Simulation summary

r²SCAN run on Sc3GaO6(332) (space group Ia-3, cubic) finished: E_surf = 1.2 J/m^2
r²SCAN run on Mo2InN (space group P6_3/mmc, hexagonal) finished: magnetic moment = 0.0 Bohr magnetons per atom
r2SCAN+rVV10 run on CaSb3O6 (space group R-3, rhombohedral) finished: density = 5.48 g/cm³, decomposition energy (negative if stable) = 240 meV atom⁻¹, cohesive energy = 4.47 eV atom⁻¹, total density of states (TDOS) at EF = 0.39 per eV per atom
AMSET (on r2SCAN's bands) run on CsErO2 (space group P6_3/mmc, hexagonal), wavelength: 193, thickness: 1000, diameter: 30, bias: 2, gap: HSE06, bands: semilocal finished: electron mobility (μe) in the PD = 48.0 cm2/V·s, hole drift mobility in the photodiode = 7.9 cm2/V·s
r²SCAN run on Ba3BP3O12(010) (space group Ibca, orthorhombic) finished: E_surf = 0.4 J/m^2
the Boltzmann equation for a metal (on r2SCAN's electron-phonon coupling, with PBEsol's spin-orbit correction) run on Sr2PtGa (space group R3m, rhombohedral) finished: electron λ_mfp (300 K, r2SCAN, any SOC correction applied) = 6.6 nm, phonon-limited electrical resistivity at 300 K (r2SCAN, including any spin-orbit correction) = 27.42 uOhm cm, r2SCAN square-wire resistivity ρ (w = 8 nm, T = 300 K, any SOC correction included) = 39.0 uOhm cm, τ_Drude (300 K, r2SCAN, SOC-corrected where applicable) = 10.4 fs, resistivity anisotropy ρ_max/ρ_min = 1.67, lowest principal resistivity ρ_min at 300 K (phonon scattering only) = 23.74 uOhm cm
r2SCAN+rVV10 run on SrSn3S4 (space group Pm-3m) finished: atomic volume = 25 Å^3/atom
an optimally tuned hybrid (PBE-based, with a spin-orbit correction) run on AgCuZnSiTe4 (space group I-4, tetragonal) finished: calculated Eg^dir − Eg (optimally tuned hybrid) = 0.00 eV
r2SCAN+rVV10 run on zirconium silicon selenide (space group P4/nmm, tetragonal) finished: density = 5.94 g/cm³, decomposition energy (negative if stable) = -110 meV atom⁻¹, cohesive energy = 5.74 eV atom⁻¹, total density of states (TDOS) at EF = 0.10 per eV per atom [experiment: density = 5.98 g/cm³ (tetragonal, X-ray density)]
r²SCAN run on Lu3Ru2Ge3 (space group Cmcm, orthorhombic) finished: magnetic moment = 0.0 Bohr magnetons per atom
HSE06 run on DyTiSbO6 (space group P312, trigonal) (remark: 4f levels left out) finished: calculated band gap Eg = 4.6 eV
r2SCAN+rVV10 run on YPdAg (space group Cmcm, orthorhombic) finished: net transport spin polarization along the majority-spin direction = 0.00 %, r.m.s. velocity on the Fermi surface = 5.55 10⁵ m/s, smallest principal value of the plasma frequency tensor = 3.62 eV, ρλ = 16.7 10⁻¹⁶ Ω m², best-axis ρλ product = 15.0 10⁻¹⁶ Ω m², ρ0λ along the worst transport axis = 19.9 10⁻¹⁶ Ω m²